Computed values

r²SCAN+rVV10//rev-vdW-DF2 gives breakdown of RhH(CO) already adsorbed on rhodium (111) into RhH* and CO* (remark: this method puts whole depositions too far uphill; the slab's lower magnetic state isn't used) a ΔrE for separately adsorbed species of 0.22 eV.
rev-vdW-DF2//r²SCAN+rVV10 predicts that the etch step *MoCl2 + *Cl → MoCl3(g) (the Mo is an adatom, and takes Cl from the terrace) on Mo(110) with 5.4 Cl per nm² on its terrace (1.12 nm² cell) (remark: not checked against measurements; a structure isn't fully relaxed) has a reaction energy to the adsorbed products, before desorption of 0.77 eV.
r²SCAN+rVV10//rev-vdW-DF2 gives (CH3)3CNH(a) → CH3C(CH3)NH(a) + CH3(a), TiN(100), N/Ti termination (remark: not checked against measurements) a ΔrE for separately adsorbed species of 0.71 eV.
r²SCAN+rVV10 predicts that the reaction Ru(tmm)(CO)3 → Ru(tmm)(CO)2* + CO (Ru(tmm)(CO)3 = tricarbonyl(trimethylenemethane)ruthenium) at a full inhibitor layer of butanoic acid (bound by nPrCOOH + OH* → C4H7O2* + H2O; 3.4 per nm²) on amorphous SiO2 film surface with an areal OH density of 4.1/nm² (1.45 nm² supercell) (remark: not checked against measurements; one patch of a glass that a learned potential made; the slab has a lower form) has a reaction energy to the adsorbed products, relative to the separated reactants of 1.17 eV.
optB88-vdW//rev-vdW-DF2 gives CH3CCH(a) → CH3CC(a) + H(a) on the Si-terminated (111) face of CoSi2 (remark: not checked against measurements) a ΔrE for separately adsorbed species of 0.84 eV.
r²SCAN+rVV10 gives the reaction SiH2I2 → SiH2I* + I* at a full inhibitor layer of aniline (bound by aniline → C6H6N* + ½ H2; 2.0 per nm²), less one molecule per cell, on bare W(110) (1.48 nm² cell) (remark: not checked against measurements; other bonds change too) a reaction energy to the adsorbed products, relative to the separated reactants of -5.40 eV.
RPBE//rev-vdW-DF2 gives the reaction CH3CH2CHC* → CH3CHCHC* + H* on Ir(211) (remark: not checked against measurements) a ΔrE for separately adsorbed species of -0.28 eV.
RPBE//rev-vdW-DF2 predicts that CHNC(CH3)NC* → CNC(CH3)NC* + H* on Ru(10-15) (remark: not checked against measurements) has a ΔrE for separately adsorbed species of -0.55 eV.
r²SCAN+rVV10 predicts that the etch step *Ni + *F → NiF(g) (the Ni is an adatom, and takes F from the terrace) on NiAl(110) with a terrace F coverage of 1.1 nm⁻² (0.92 nm² surface cell) (remark: not checked against measurements; another form of the site takes a further ligand with no barrier) has a reaction energy to the adsorbed products, before desorption of -0.06 eV and an energy change to the adsorbed product in its lowest-energy binding mode found of -0.23 eV.
HSE06-D3(BJ)//r²SCAN+rVV10 gives the reaction O-H* + Mo(NtBu)2(NMe2)2 → O-Mo(NtBu)(NHtBu)(NMe2)2* (Mo(NtBu)2(NMe2)2 = bis(tert-butylimido)bis(dimethylamido)molybdenum) on hydroxylated m-ZrO2(-111) with 4.5 bridging OH/nm² (1.33 nm² supercell) (remark: not checked against measurements; the product is barely a minimum) a reaction energy to the adsorbed products, relative to the separated reactants of -2.04 eV.
r²SCAN+rVV10//rev-vdW-DF2 predicts that the reaction TaBr5* → TaBr4* + Br* on Al-terminated Al3Ta(110) (remark: this method puts whole depositions too far uphill) has a ΔrE for separately adsorbed species of -1.02 eV.
HSE06-D3(BJ)//r²SCAN+rVV10 with a ωB97M-V cluster correction predicts that the reaction H2(g) + Br* → H* + HBr(g) (exchange with a surface group; the two bonds swap partners) at a surface Si atom on Br/Si(111) (1.15 nm² surface cell) (remark: not checked against measurements) has a reaction energy ΔE, separated reactants → separated products of 0.75 eV, an energy change from separated reactants to products still adsorbed on the surface of 0.48 eV and an energy cost of desorbing the gaseous product from the surface of 0.26 eV.
optB88-vdW//rev-vdW-DF2 gives the reaction MoBr2* → MoBr* + Br* on Si-terminated tetragonal MoSi2(112) precovered with 12.1 O per nm² (1.24 nm² cell) (remark: this method puts whole depositions too far uphill; the surface itself rearranges; a bond is so stretched that an adsorbate may be little more than its pieces; the layer rearranges into a higher form than its reference, and a lower one may exist; the layer has a lower arrangement that the search missed; may include a further rebuilding of the surface; the products may have a lower form, or attract) a ΔrE for separately adsorbed species of 0.26 eV.
rev-vdW-DF2 predicts that the conversion of adsorbed Al(CH3)3 and adsorbed TiCl4 into adsorbed Al(CH3)3Cl and adsorbed TiCl3 on Al-terminated Al3Ti(110) (remark: this method puts whole depositions too far uphill) has a ΔrE for separately adsorbed species of 0.67 eV.
PBE0-D3(BJ) on r²SCAN+rVV10 geometries gives the reaction Si-O + NH3 → Si-NH2 + H-O of one molecule with one Si-O bond in amorphous Al2SiO5 network (for cleavage of an individual 1.61 Å Si–O bond chosen for a low-lying transition state, target Si bearing 4 O, departing O shared by 1 Si and 1 Al, bridging angle 122°) (remark: the same calculation in r2SCAN+rVV10 missed its lab check on reaction energies; a learned potential made the glass; other bonds change too; the search is unsure in glasses with a metal; the attacked bond doesn't fully break) a product-state energy with the free molecule plus empty glass as the zero of energy (negative = more stable) of 0.34 eV.
r²SCAN+rVV10//rev-vdW-DF2 gives the reaction Ru(tmm)* → Ru(CH2C(CH)CH2)* + H* on Al-terminated RuAl(100) (tmm: trimethylenemethane) (remark: this method puts whole depositions too far uphill) a ΔrE for separately adsorbed species of 1.13 eV.
rev-vdW-DF2 predicts that the formation of SiOC(CH3)(CHC(CH3)(O))* and Cl* from SiClOC(CH3)(CHC(CH3)(O))* on the PtSi(011) surface terminated by Si atoms (axes chosen so that b < a < c) (remark: not checked against measurements) has a ΔrE for separately adsorbed species of 0.00 eV.
rev-vdW-DF2 gives the reaction Hf(N(CH3)2)(NH2)* + H* → Hf(NH2)* + HN(CH3)2* on Hf/N-terminated HfN(100) (remark: this method puts whole depositions too far uphill; the program warned about an electronic state) a ΔrE for separately adsorbed species of 1.75 eV.
rev-vdW-DF2//r²SCAN+rVV10 predicts that the reaction EtOH → OEt* + H* (by O-H scission, opening one of the surface's Si-N bonds; EtOH = ethanol) on amorphous Si3N4 with 4.3×10¹⁴ cm⁻² NH2 and 4.3×10¹⁴ cm⁻² NH (1.16 nm² supercell) (remark: not checked against measurements; its edge-sharing tetrahedra may be unusually reactive; one patch of a glass that a learned potential made; the slab has a lower form) has a ΔE, separated reactants → adsorbed products, annealed surface of -0.98 eV.
rev-vdW-DF2 predicts that the elementary step Al(CH3)Cl* → AlCl* + CH3* on Al-terminated γ-phase TiAl(110) (remark: this method puts whole depositions too far uphill) has a ΔrE for separately adsorbed species of 0.39 eV.
optB88-vdW//rev-vdW-DF2 gives loss of one Cl atom from adsorbed AlClI3 to the surface, forming AlI3* and Cl*, on Al-terminated CuAl2(001) (θ phase) (remark: this method puts whole depositions too far uphill; an adsorbate has partly split) a ΔrE for separately adsorbed species of -0.25 eV.
r²SCAN+rVV10//rev-vdW-DF2 predicts that the reaction Ta((CH3)3CNH)(NH)* → Ta((CH3)3CN)(NH)* + H* on N-terminated ε-TaN(10-11) (remark: this method puts whole depositions too far uphill) has a ΔrE for separately adsorbed species of -0.90 eV.
rev-vdW-DF2//r²SCAN+rVV10 predicts that the reaction O-H* + GaMe3 → O-GaMe2* + CH4 (GaMe3 = trimethylgallium) at a full inhibitor layer of aniline (bound by aniline + OH* → C6H6N* + H2O; 4.5 per nm²), less one molecule per cell, on amorphous Al2O3 with 7.2 OH per nm² (1.11 nm² cell) (remark: not checked against measurements; one patch of a glass that a learned potential made; the slab has a lower form) has a reaction energy to the adsorbed products, relative to the separated reactants of -0.94 eV and an overall reaction energy, separated reactants to separated products of -0.77 eV.
rev-vdW-DF2//r²SCAN+rVV10 gives the reaction Hf(NMe2)4 → C8H23HfN4* + H* (by C-H scission; Hf(NMe2)4 = tetrakis(dimethylamido)hafnium) at a full inhibitor layer of bis(dimethylamino)dimethylsilane (bound by SiMe2(NMe2)2 → SiC4H12N* + C2H6N*; 1.3 per nm²) on bare TiSi2 (C54) (001) (1.57 nm² supercell) (remark: not checked against measurements; a product has no bond to the surface, and might desorb; the slab has a lower form) a reaction energy to the adsorbed products, relative to the separated reactants of 0.84 eV.